First-principles data

Formula	Case	Method	Remark	Transition level above valence band of amorphous In2O3 (+1/0) [eV]
Sn substituting for In, with F added, near the a-HfO2/a-In2O3 interface	6.6 Å deep in a-In2O3, measured from interface 1	HISS	one site in one model; a metastable level in HSE06; the passivant doesn't stay bonded at the defect; includes a wider rearrangement of the stack; the same calculation in HSE06 missed its lab check	1.73